First-principles data

With HSE06, we obtain for Rh replacing Ga in monoclinic IGZO [P2/m] (Ga and Zn ordered in rows, charge -1, spin 1/2, about Cs symmetry, nucleus: O with 2 Ga at 1.87 to 2.15 Å and 2 Zn at 1.99 Å, 3.67 Å from the atom with the most spin) a p-projected spin magnetization within the atom's PAW sphere of 0.005 electrons.
With HISS, we obtain for a defect pair of a substitutional Ge atom and a Si self-interstitial in silicon-I (overall spin moment 1 μB when the defect charge is +1, 0 μB when it is 0, metastable arrangement when it is 0) (remark: one charge is never the lowest (negative U); it has rearranged away from the named sites; such values missed their lab check) an Eem^vert (e⁻ capture, initial q = +1) of 0.24 eV, a vertical optical transition energy for electron ionization at q = 0 of 0.88 eV, an Eem^vert (h⁺ capture, initial q = 0) of 0.54 eV and a vertical valence-band-to-defect transition energy, initial charge +1 of 1.18 eV.
With r2SCAN, we obtain for a (V_O + 2H) defect near the interface of orthorhombic Hf0.5Zr0.5O2(100) on an amorphous SiO2 layer (within non-crystalline SiO2, 0.6 Å from interface no. 1) (remark: one site in one model; the passivant doesn't stay bonded at the defect; includes a wider rearrangement of the stack; the same calculation in HSE06 missed its lab check) a CTL (+4/+2) relative to the o-Hf0.5Zr0.5O2 VBM of 2.22 eV.
Calculations on Bi on Ga's site in GaAlSb2 [P-4m2] (an ordered alloy) with r2SCAN+rVV10 with HSE06 band edges yield a ZPL (e⁻ capture at q = +1) of 0.58 eV, a lattice relaxation energy for electron capture by the +1 charge state of 0.08 eV and a photoluminescence linewidth at 300 K for recombination of a conduction-band electron with the defect in charge state +1 of 0.16 eV.
Calculations on the gas-phase dissociative ionization e⁻ + MoO2(OiPr) → MoO(OiPr) + O⁺ + 2 e⁻ with CCSD(T)//ωB97X-D3(BJ) (remark: not checked against measurements; a large triples correction) yield a thermochemical reaction threshold ΔE(0 K) of 19.95 eV.
Calculations on a defect pair of Ti replacing Hf and a missing O atom in ferroelectric orthorhombic hafnia (charge -1, spin 1/2, on the O site with 4 Hf at a mean 2.18 Å, about C1 symmetry, nucleus: O with 3 Hf at 2.09 to 2.25 Å and 1 Ti at 2.13 Å, 2.13 Å from the atom with the most spin) with r2SCAN on HSE06 geometries (remark: the electron may be partly the host's own; in a test radical the isotropic part was over 25% off the all-electron value) yield a ¹⁷O hyperfine coupling (Axx + Ayy + Azz)/3 of -2.46 MHz and an anisotropic ¹⁷O hyperfine coupling constant b (A∥ = a + 2b) of -2.51 MHz.
Calculations on initially bare rutile GeO2(110), after replacing 0.9 O per nm² by S (cell area 1.07 nm²) with HSE06//r2SCAN+rVV10 (remark: sensitive to the slab's thickness) yield a change in vacuum level on surface modification, aligned to the potential in the slab interior of 0.00 eV.
Calculations on interstitial-type In defect near the boundary of non-crystalline HfO2 on non-crystalline In3GaZn2O8 (0.7 Å deep into amorphous In3GaZn2O8 (interface 1), Q = +3 bonded to 5 O, Q = +1 bonded to 1 Hf + 3 O + 1 Zn) with HSE06 (remark: one site in one model; one charge is only metastable; the glass itself may hold the carrier; this method missed its lab check) yield an ε(+3/+2) − E_VBM, a-In3GaZn2O8 of 2.81 eV, a trap depth below the conduction band of amorphous In3GaZn2O8, +3/+2 transition of -0.54 eV, an ε(+3/+2) − E_VBM, a-HfO2 of 3.20 eV, a trap depth below the conduction band of amorphous HfO2, +3/+2 transition of 2.36 eV, an ε(+3/+1) − E_VBM, a-In3GaZn2O8 of 2.30 eV and a trap depth below the conduction band of amorphous In3GaZn2O8, +3/+1 transition of -0.04 eV.
Calculations on one Zr atom on freestanding single-layer graphene hosting a DV(555-777) defect with HSE06+rVV10 on r2SCAN+rVV10 geometries (remark: the same calculation in r2SCAN+rVV10 missed its lab check; a lower state that displaces an atom of the sheet isn't counted) yield a depth of the deepest binding site below the free-atom energy (positive if bound) of 4.72 eV and an energy of the lowest-energy site referenced to the adatom on the pristine sheet of -2.72 eV.
Calculations on hexagonal hafnium diboride [P6/mmm] (AlB2-type crystal, [-12-10] shear loading on (10-10), cell otherwise free to relax) with PBEsol yield a shear component of the Cauchy stress at an imposed shear strain of 21% of 45.0 GPa, a shear component of the Cauchy stress at an imposed shear strain of 21.9% of 45.2 GPa, a shear component of the Cauchy stress at an imposed shear strain of 22.8% of 45.2 GPa, a shear component of the Cauchy stress at an imposed shear strain of 23.6% of 44.5 GPa and a shear component of the Cauchy stress at an imposed shear strain of 24.5% of 43.4 GPa.
Calculations on a Ti atom (bonded to 4 Br, and to O and Ir of the surface) of intact adsorbed TiBr4 on (111) surface of iridium with 25% of its fcc hollows occupied by oxygen in a 2×2 superstructure (adsorbate coverage of 0.98 per nm²) with RPBE ΔSCF on r2SCAN+rVV10 geometries (remark: its lab check passed, but had no case like this; its calibration, in a metal, may not carry over; at best metastable, as a reacted form is lower; a bond of the surface opens; less sure for a transition metal in a compound) yield a Ti 2p3/2 BE (vs. EF, one-point calibration to experiment) of 455.27 eV.
Calculations on a C self-interstitial in cubic diamond (carbon) (N↑ − N↓ equivalent to 0 μB at q = 0 and 1 μB at q = -1) with HSE06 (remark: the spin is unsure; may be a broken-symmetry spin state; such energies were too low in their lab check) yield an Eem^vert (e⁻ capture, initial q = 0) of 1.01 eV, a vertical optical transition energy for electron ionization at q = -1 of 1.18 eV, an Eem^vert (h⁺ capture, initial q = -1) of 4.11 eV and a vertical valence-band-to-defect transition energy, initial charge 0 of 4.29 eV.
With BEEF-vdW on rev-vdW-DF2 geometries, we obtain for an ordered monolayer of the phosphonic acid C12H11O3P (R-PO(OH)2 → RPO3H* + H*, R = biphenyl-4-yl, H* on a surface anion) on bare AlN(10-10) (2.59 molecules per nm², 2 per cell) (remark: this kind of calculation missed its lab check; such changes were mostly too negative; protons moved, so the layer isn't quite the equation's product) a ΔΦ (vacuum level shift, no band bending) of 1.60 eV.
Calculations on the band of the twist of CH2 bonded to C and S (mixed with the rock of CH3 bonded to C; the lower in wavenumber of 2 such; one mode per cell) at the reacting site after the step EtSH → SEt* + H* (EtSH dissociates at a bond to H) on adsorbate-free Cu(111) (simulation cell of 0.9 nm²) with PBEsol (remark: not checked against measurements; the product may have lower forms) yield an IR intensity per cell with the field normal to the surface of 0.1 km/mol.
With PBEsol, we obtain for the band of the Si-O stretch of OH bonded to Hf and Si (one mode per cell) at the reacting site after the step O-HfI3* + H2O → O-HfI2(OH)* + HI (earlier: HfI4 binds at O-H and loses I as HI) on α-cristobalite SiO2(101) with 4.9 single silanols per nm² (1.6 nm² cell) (remark: the product may have lower forms) a d_avg of the bonds involved in the stretching mode of 1.691 Å.
Calculations on Ga at the Al/TiN coincidence phase boundary with (111) planes facing each other and Ti-terminated TiN (substitutional at the most loosely packed Al site, 0.90 nm² per solute, 13:12 supercell matching, rotation 16.1°, in-plane strain in TiN of -1.7% and -1.7%) with r2SCAN (remark: not checked against measurements; an idealized interface, with no sites tried inside the TiN) yield a segregation energy relative to a substitutional site in bulk Al (negative = favorable segregation) of -0.31 eV.